Compound, Symmetry, Case, Theory, Remark, Result
Pt3Ge2, Cmcm, "r2SCAN structure, axes a < c < b", r2SCAN + spin-orbit coupling, -, "resistivity–mean free path product for transport along a, constant-λ approximation 9.73 ×10⁻¹⁶ Ω m²; b-axis ρ₀λ figure of merit in the constant-mean-free-path approximation 17.8 ×10⁻¹⁶ Ω m²; ρλ along the c axis at constant λ 17.6 ×10⁻¹⁶ Ω m²; constant-mean-free-path ρλ (harmonic mean over the three principal axes) 13.9 ×10⁻¹⁶ Ω m²"
δ-dinickel silicide, -, "after r2SCAN structural relaxation, unit cell with b < a < c", r2SCAN meta-GGA, -, "resistivity–mean free path product for transport along a, constant-λ approximation 10.6 ×10⁻¹⁶ Ω m²; b-axis ρ₀λ figure of merit in the constant-mean-free-path approximation 11.5 ×10⁻¹⁶ Ω m²; ρλ along the c axis at constant λ 12.4 ×10⁻¹⁶ Ω m²; constant-mean-free-path ρλ (harmonic mean over the three principal axes) 11.5 ×10⁻¹⁶ Ω m²"
L21 AlHfPd₂, -, geometry optimized at the r²SCAN level, GGA-PBEsol, the lattice has imaginary phonons at 295 K in one or more functionals, ρ₀λ product (constant mean free path approximation) 11.0 ×10⁻¹⁶ Ω m²
L12 Al₃Lu, -, -, r2SCAN meta-GGA, not checked against measurements, ρ₀λ product (constant mean free path approximation) 13.2 ×10⁻¹⁶ Ω m²